clean RuAl(110) surface, surface Ru atom (bonded to 6 Al and 4 Ru, and to Cl of the adsorbate; 0.1 Å above the adsorbate-free surface's top heavy atom; one of 2 alike) beside reacted AlMeCl2 (split into CH3AlCl (on Ru) and Cl (on Al and Ru)), surface coverage 1.00 nm⁻² by PBEsol ΔSCF on r2SCAN+rVV10 geometries (remark: its lab check passed, but had no case like this; other products may be lower) -> core-level Ru 3d5/2 binding-energy shift (relative to the substrate's own line) -0.03 eV